DFT results

| compound | symmetry | case | method | calculated energy band gap [eV] |
|---|---|---|---|---|
| vanadium aluminum carbide (V2AlC) | - | (11-20) surface slab, about 7 Å thick (on the ordered crystal's own axes), with Si for the outermost Al | HISS | 0.00 |
| AuCaSb | - | (10-10) surface slab, about 8 Å thick, with Hg for the outermost Au | WC | 0.00 |
| GeSc2Te4 | I-4m2, No. 119 | - | SCAN | 0.48 |
| ordered PdSe1.75S0.25 | P3m1, No. 156 | - | HSE06+D3(BJ) | 0.00 |
| Ti4CuGaN2 | P-6m2 | - | hybrid DFT (HSE06) | 0.00 |
| PtCaBa | P4/nmm, No. 129 | - | r²SCAN+SOC | 0.00 |
| PbY2Te4(001) | C2/m, No. 12 | 20.4 Å film | HSE12+SOC | 0.95 |
| scandium monoxide (ScO) | R-3m, No. 166 | - | DFT-LDA | 0.00 |